the gas-phase ligand exchange Hf(N(CH3)2)4 + SiH2Cl2 → Hf(N(CH3)2)3Cl + SiH2ClN(CH3)2 | PW6B95-D3(BJ)//ωB97X-D3(BJ) (remark: not checked against measurements) | enthalpy change from reactants to products at 298 K -97.0 kJ mol⁻¹
Si dangling-bond site (backing atoms Si, Si, O) with incorporated chlorine in the vicinity of the interface of HfSiO4 with (001)-oriented Si, 0.7 Å below the upper HfSiO4/Si(001) interface (interface 1), in the Si | HISS (remark: one site in one model; shallow levels aren't counted; a lower structure may be missing) | charge state stable for all Fermi levels in the Si band gap 0.00 e
monoclinic hafnium oxide (space group No. 14), Cu interstitial defect paired with a Sr atom occupying a Hf lattice site, charge 0, spin 1/2, about C1 symmetry, nucleus: Hf with 7 O at 2.04 to 2.29 Å, 3.77 Å from the atom with the most spin | r2SCAN on HSE06 geometries | net spin within the atom's Voronoi cell 0.004 electrons
pristine In0.5Ga0.5As(110), etch step *AsH + HBr(g) → Br (on 1 In) + *AsH-H (HBr splitting its H-Br bond; once the site has reacted with 1 HBr), 1.46 nm² supercell | RPBE//r2SCAN+rVV10 (remark: not checked against measurements; a barrierless path may exist; a lower path may exist; the alloy is an ordered stand-in) | energy barrier from the adsorbed reactants to the transition state 0.78 eV | TS energy relative to isolated reactants 0.64 eV | reverse barrier 0.57 eV
gas-phase ligand exchange via proton transfer IrCl3 + HN(CH3)2 → Ir(N(CH3)2)Cl2 + HCl | PW6B95-D3(BJ)//ωB97X-D3(BJ) (remark: the same calculation in ωB97M-V missed its lab check on transition metals' reaction enthalpies; strong spin-orbit coupling is left out) | enthalpy change from reactants to products at 298 K -61.9 kJ mol⁻¹
the reaction SiH2Cl2* → SiH2Cl* + Cl* on Si-terminated PtSi(011) (axes b < a < c) precovered with 5.1 F per nm², 1.58 nm² cell | harmonic transition-state theory on r2SCAN+rVV10//rev-vdW-DF2 (remark: the same calculation in rev-vdW-DF2 missed its lab check on clean surfaces' barriers; the surface itself rearranges; the layer rearranges into a higher form than its reference, and a lower one may exist) | log10 of the reverse rate constant in s⁻¹ at 300 °C, per site at unit coverages 4.4
the reaction CH3Br* → CH3* + Br* on Sc/Si-terminated ScSi(010) (axes c < a < b) | RPBE//rev-vdW-DF2 (remark: not checked against measurements) | reaction energy E_rxn, non-interacting separate adsorbates -2.56 eV
amorphous multicomponent oxide with In, Ga and Zn cations in a mole ratio of 5:1:3, Zn atom (bonded to 4 O; 2.35 Å from the defect) at interstitial H (charge +1; as a hydroxyl; nearest metals Zn at 2.3 Å, Zn at 2.4 Å, Zn at 2.6 Å, In at 2.8 Å and Zn at 3.0 Å) | DFT-r2SCAN (remark: not checked against measurements; a learned potential made the glass; without the cell's charged background, about 0.2 eV higher per unit of positive charge; with the core hole its sign may differ) | initial-state zinc 1s core-electron binding energy minus its mean value in the film without defects 0.35 eV | initial-state ΔBE(Zn 1s) vs. the same atom without the defect 0.15 eV